Simulation summary

PET-MAD-S 1.6 (machine-learned potential) predicts that a neutral Zr-on-Hf antisite in HfZrCGe (P-6m2) (32-atom cell, from the pure elements) has a ΔE_f of -0.14 eV.

rMS-RPBEl gives orthorhombic Ga3IrLa (#42) a density of states N(E) averaged over approximately E_F ± 0.4 eV of 0.555 states/eV per atom.

vdW-DF-cx predicts that an yttrium atom occupying a lanthanum lattice site in hexagonal AuLaSi (#187) (sublattice concentration 1/8) has a density of states N(E) averaged over approximately E_F ± 0.4 eV of 0.671 states/eV per atom.

DD-RSH-CAM gives a neutral O vacancy (2-fold site) in PbVO3Cl (Pnma) (48-atom cell) a calculated E_LUMO − E_HOMO of 3.550 eV, a net magnetic moment of the simulation cell (spin only) of 2 μB and a maximum local spin moment of 0.797 μB.

DFT (r2SCAN) gives an oxygen atom occupying a fluorine lattice site in rhombohedral barium hexafluoroplumbate(IV) (BaPbF6) (#166) (with 8.33% oxygen) a net magnetic moment of the simulation cell (spin only) of 1 μB and a maximum local spin moment of 0.910 μB.

WC predicts that the (1 0 1) facet of tetragonal Ag2RhMg3 (#123) (film thickness 9.1 Å) (remark: doubtful: it includes the strain energy of another functional's geometry) has a γ_surf of 1.37 J/m2.

r²SCAN50 gives monoclinic Al3Ga4P3As4 (#8) a calculated widest band gap in the vicinity of the Fermi level of 4.113 eV and a calculated E_LUMO − E_HOMO of 4.113 eV.

DFT (PBEsol) gives the (1 0 0) facet of tetragonal CoIr3 (#139) (film thickness 7.5 Å) a γ_surf of 3.29 J/m2.

sX-LDA gives CsCdInP2 (C2/m) a calculated min. direct gap of 0.851 eV.

DFT (r2SCAN) gives S substituting for P (site 6 of 6) in In4Ga3P6As (Imm2) (1 in 12) a substitution energy E_sub of 0.43 eV.

GW (G0W0 from r²SCAN) gives a gold atom occupying a beryllium lattice site in orthorhombic BeH2O2 (#19) (sublattice concentration 1/8) a calculated E_LUMO − E_HOMO of 3.189 eV.

BLYP predicts that trigonal Al2Ti8C3N3 (#164) (remark: doubtful: it includes the strain energy of another functional's geometry) has an enthalpy of formation of -1.25 eV per atom.

DFT (PBEsol) predicts that neutral interstitial hydrogen in gillardite (H6Cu3NiO6Cl2) (supercell of 36 atoms) has a density of states N(E) averaged over approximately E_F ± 0.4 eV of 0.263 states/eV per atom, a spin polarization P close to the Fermi level of 1.64 % and a maximum local spin moment of 1.466 μB.

DFT (r2SCAN) gives a tungsten atom occupying a rhenium lattice site in scheelite-type rubidium perrhenate (sublattice concentration 1/8) a net magnetic moment of the simulation cell (spin only) of 1 μB and a maximum local spin moment of 0.222 μB.

DFT (PBEsol) predicts that a (100)-cut slab of CuHfSc (thickness: approx. 8 Å) has a calculated VBM–CBM gap of 0.00 eV.

DFT (PBEsol) gives a sulfur atom occupying a tellurium lattice site (next to 4 Hg) in tetragonal ordered Cd0.5Hg0.5Se0.5Te0.5 (#115) (sublattice concentration 1/8) a substitution energy E_sub of -0.08 eV.

DFT (r2SCAN) predicts that the neutral iodine vacancy (3-fold site) in rhombohedral AcNa2RbI6 (#146) (supercell of 30 atoms) has a net magnetic moment of the simulation cell (spin only) of 1 μB and a maximum local spin moment of 0.138 μB.

DFT (PBEsol) gives a (0001) film of Cr3N2 (about 7 Å thick, with C for the outermost N) a mean nearest-neighbour (NN) spacing of 1.864 Å, a distance between the outermost atomic planes of 6.591 Å and a substituent–host nearest-neighbor distance in the film of 1.838 Å.

DFT (PBEsol) gives monoclinic ordered Ge0.75Si0.25 (#11) an enthalpy of formation of 0.02 eV per atom.

optPBE-vdW predicts that a bromine atom occupying a sulfur lattice site in tetragonal germanium disulphide (GeS2) (#137) (sublattice concentration 1/16) has a substitution energy E_sub of 0.68 eV.

DFT (PBEsol) predicts that Hf3TaRu2 (P4/mmm) has a density of states N(E) averaged over approximately E_F ± 0.4 eV of 0.637 states/eV per atom.

GAM predicts that the (001) surface of Sc2ZnN (Cmcm) (8.8 Å film) has a density of states N(E) averaged over approximately E_F ± 0.2 eV of 0.847 states/eV per atom.

DFT-LDA gives monoclinic ordered SnS0.25Se1.75 (#8) (remark: doubtful) a harmonic mean of the directional hole effective masses of 0.804 m₀.

r²SCAN+rVV10 predicts that tetragonal FeKFCl2 (#123) has a maximum local spin moment of 3.424 μB.

SOGGA gives a molybdenum atom occupying a tantalum lattice site in tetragonal ScGe2TaO8 (#82) (sublattice concentration 1/4) a net magnetic moment of the simulation cell (spin only) of 0.998 μB and a maximum local spin moment of 0.798 μB.

DFT (r2SCAN) predicts that the neutral platinum vacancy in orthorhombic PtFe2 (#62) (supercell of 24 atoms) has an average outward relaxation of the first-neighbor shell around the defect of -0.043 Å and a largest displacement of a host atom of 0.117 Å.

DFT-LDA gives a nanosheet of monoclinic tellurium disulfide (TeS2) (#5) (thickness 1 layer) an EA of 4.21 eV.

DFT (r2SCAN) gives a lithium atom occupying a tungsten lattice site in α-tungstia (#130) (sublattice concentration 1/8) a lattice parameter a of 5.519 Å, a lattice constant c of 7.374 Å, an average distance from the dopant site to its 5 nearest neighbors of 1.914 Å and a volume change per atom of 3.715 %.

hybrid DFT (HSE06) gives monoclinic ordered Ge0.5Sn0.5Se0.125S0.375Te0.5 (#6) a calculated VBM–CBM gap of 0.35 eV.

optPBE-vdW predicts that hexagonal Ir6CrTi (#187) has a density of states N(E) averaged over approximately E_F ± 0.4 eV of 0.630 states/eV per atom.

DFT (PBEsol) gives a nitrogen atom occupying an oxygen lattice site in cubic GaSc3O (#221) (sublattice concentration 1/7) a density of states N(E) averaged over approximately E_F ± 0.4 eV of 0.575 states/eV per atom.

optPBE-vdW predicts that a platinum atom occupying a tantalum lattice site (site 1 of 2) in 6R-tantalum(IV) selenide (#160) (sublattice concentration 1/8) has a density of states N(E) averaged over approximately E_F ± 0.4 eV of 0.531 states/eV per atom.